DFT results

orthorhombic AcTiAsO2 in Cmcm / r²SCAN / average on-site harmonic force constant for actinium: 173 N/m / average on-site harmonic force constant for titanium: 175 N/m / average on-site harmonic force constant for arsenic: 120 N/m / average on-site harmonic force constant for oxygen: 147 N/m
rhombohedral Sn3Te4 in R-3m / r2SCAN+rVV10 / average on-site harmonic force constant for tin: 66 N/m / average on-site harmonic force constant for tellurium: 66 N/m